Simulation summary

- ordered Mg2Si0.25Sn0.75, slab model of the (111) surface, about 12 Å thick, with Cd for the outermost Mg: HLE16 work function 4.4 eV
- Y2ScRh3 [Cmmm], (100) surface, 9.4 Å film: r²SCAN+SOC work function 3.7 eV
- orthorhombic intermetallic Y3Au2Zn3 [Cmcm, No. 63], (110) face, 8.1 Å film: PBEsol work function 3.5 eV
- tetragonal ordered Ba0.5Sr1.5Zn [P4mm, No. 99], (110) face, 8.3 Å film: HSE06 work function 2.7 eV
- orthorhombic intermetallic Pd5Au [Cmmm, No. 65], (010) face, 11.7 Å film: r2SCAN work function 5.1 eV
- cubic intermetallic ZrIrCoZn [F-43m, No. 216], (110) face, 4.3 Å film: HSE06 work function 3.9 eV
- orthorhombic intermetallic NbMoPt4 [Pmmm, No. 47], (110) face, 9.1 Å film: WC work function 5.0 eV
- intermetallic CrAl4, slab model of the (101) surface, about 12 Å thick ({215} on the underlying tetragonal axes), with In for the outermost Al: r2SCAN (remark: doubtful) work function 4.4 eV
- tetragonal ZrTi2C3 (zirconium titanium carbide) [I4/mmm, No. 139], (100) face, 9.4 Å film: HSE06 work function 3.5 eV
- trigonal intermetallic NiAgCu2In2 [P3m1, No. 156], (11-20) face, 6.6 Å film: r2SCAN (remark: doubtful: the cell's symmetry or starting geometry may have kept it from a lower structure) work function 4.4 eV
- intermetallic Mn2Ga2Sn, slab model of the (0001) surface, about 15 Å thick (on the ordered crystal's own axes), with Pb for the outermost Ga: r2SCAN work function 4.0 eV
- orthorhombic BaCoSi2 (barium cobalt silicide) [Pmmn, No. 59], (100) face, 3.9 Å film: HSE06 work function 2.3 eV
- tetragonal C2Hf2N3Zr3 [I4/mmm, No. 139], (001) face, 11.4 Å film: PBEsol (remark: doubtful) work function 2.2 eV
- NbCoAl [Pnma], (010) surface, 7.7 Å film: PBEsol work function 4.6 eV
- monoclinic NiCuS4 (nickel copper sulfide) [C2/c, No. 15], two-dimensional crystal, 1 layer: LDA work function 5.1 eV
- orthorhombic ditantalum silicide [Pnma, No. 62], (100) face, 6.7 Å film: MS-PBEl work function 3.5 eV